{"compound": "In₁₀SbP₃As₆", "space_group": "P1", "system": "+3% shear strain between [001] and [100]", "method": "DFT (PBEsol)", "calculated E_g [eV]": 0.00}
{"compound": "NiCoIn", "space_group": "P6₃/mmc", "method": "DFT (PBE)", "ρ [g/cm3]": 9.105, "average nearest-neighbor distance ⟨d_NN⟩ [Å]": 2.537, "a [Å]": 4.348, "cell length c [Å]": 5.178, "mean distance between the cobalt site and the 11 closest atoms [Å]": 2.696}
{"compound": "rock-salt LaO", "space_group": "Fm-3m", "method": "DFT (PBE)", "near-Fermi-level density of states (DOS, window half-width ≈ 0.2 eV) [states/eV per atom]": 0.520, "average v_F [10⁵ m/s]": 6.806}
{"compound": "Ga₃PAsSb", "space_group": "Imm2", "method": "DFT (PBEsol)", "remark": "without LO-TO splitting", "highest optical phonon frequency at Γ [cm-1]": 331}
{"compound": "Ga7P4As3", "space_group": "R3m", "method": "DFT-LDA", "volume [Å^3/atom]": 20.9}
{"compound": "PtPdSe₄", "space_group": "P2₁/c", "system": "+2% uniaxial strain along [010]", "method": "rev-vdW-DF2", "maximum distance from Se to its first-shell neighbors [Å]": 2.476}
{"compound": "YMn₃Nb₃Ge₆", "space_group": "P6mm", "system": "+0.8% biaxial strain in the (0001) plane", "method": "DFT (PBEsol)", "calculated E_g [eV]": 0.00}
{"compound": "In₃GaP₃As", "space_group": "R3m", "system": "-1% biaxial strain in the (0001) plane", "method": "MACE-MPA-0+D3(BJ) (machine-learned potential)", "strain energy E_s [meV atom⁻¹]": 2.137, "average of the two in-plane principal stresses (tension taken as positive) [GPa]": -1.369}
{"compound": "Ni₂Bi₃O₇", "space_group": "Cmc2₁", "method": "PBE+U", "highest spin moment of any atom [μ_B]": 1.750}
{"compound": "Cd₃S₂Se", "space_group": "Cm", "method": "DFT (PBEsol)", "a [Å]": 15.45, "unit-cell edge length b [Å]": 4.188, "cell length c [Å]": 9.959, "ρ [g/cm3]": 5.131, "average nearest-neighbor distance ⟨d_NN⟩ [Å]": 2.543, "lattice parameter β (conventional cell) [°]": 105.3}
{"compound": "KLaZr₂O₆", "space_group": "I4̄2m", "system": "+3% biaxial strain in the (100) plane", "method": "DFT (PBE)", "harmonic mean of the directional hole effective masses [m_e]": 1.323}
{"compound": "La3FeAl2O9", "space_group": "P4/mmm", "method": "DFT (PBEsol)", "a [Å]": 3.775, "cell length c [Å]": 11.40, "ρ [g/cm3]": 6.855, "average nearest-neighbor distance ⟨d_NN⟩ [Å]": 2.043, "shortest O–X distance (X in the first shell) [Å]": 1.880, "maximum distance from O to its first-shell neighbors [Å]": 1.929}
{"compound": "CoCuAl₂", "space_group": "P4/mmm", "method": "PET-OMat-S (machine-learned potential)", "single-crystal elastic constant C44 [GPa]": 111.1, "Poisson's ratio ν_H in the Hill approximation": 0.295, "longitudinal wave speed c_L in a polycrystal [km/s]": 6.240, "speed of sound (shear waves, polycrystal) [km/s]": 3.366, "Debye characteristic temperature from elastic data [K]": 482.8}
{"compound": "HfTiRu₂O₈", "space_group": "P2/m", "method": "DFT (PBEsol)", "mean distance between the hafnium site and the 6 closest atoms [Å]": 2.060}
{"compound": "S", "space_group": "P3₂21", "method": "r2SCAN meta-GGA", "calculated E_g (direct) [eV]": 2.336}
{"compound": "In₂GaAlO₆", "space_group": "R3", "method": "SevenNet-0 (machine-learned potential)", "enthalpy of formation [eV/atom]": -1.98}